DFT results

crystal; case; theory; remark; binding energy (positive if bound) relative to 2 separate atoms of interstitial H 6.0 Å into the amorphous InGaZnO4 (Fermi level at the VBM of amorphous InGaZnO4) [eV]
a Ga vacancy with added 2 H near the interface of amorphous SiO2 on amorphous InGaZnO4; 2.6 Å into the amorphous InGaZnO4 from interface 1; r2SCAN; "one site in one model; the defect moves or rebonds away from this site; includes a wider rearrangement of the stack; not checked against measurements"; 0.43